DFT results

| Compound | System | Method | Remark | Result |
|---|---|---|---|---|
| H at an interstitial site in a-InGaZnO4 | sample mean | HISS | a learned potential made the glass; the activation energy is too high, to judge by measurements | minimax barrier for long-range diffusion starting at the lowest-energy site, charge state +1 1.49 eV |
| hydrogen interstitial (H_i) in a-In-Ga-Zn-O with In:Ga:Zn = 1:4:1 | model 6 (174 atoms/cell) | HSE06 | a learned potential made the glass; the activation energy is too high, to judge by measurements | minimax barrier for long-range diffusion starting at the lowest-energy site, charge state +1 1.52 eV |
| missing oxygen atom in amorphous In-Ga-Zn oxide with In, Ga and Zn in the atomic ratio 1:1:4 | model 2 (156 atoms/cell) | HSE06 | a learned potential made the glass; not checked against measurements; corrected for the glass's own relaxation | minimax barrier for long-range diffusion starting at the lowest-energy site, charge state +2 1.57 eV |
| hydrogen interstitial (H_i) in a-In-Ga-Zn-O with In:Ga:Zn = 4:1:1 | model 7 (174 atoms/cell) | HISS | a learned potential made the glass; the activation energy is too high, to judge by measurements; corrected for the glass's own relaxation | minimax barrier for long-range diffusion starting at the lowest-energy site, charge state +1 1.25 eV |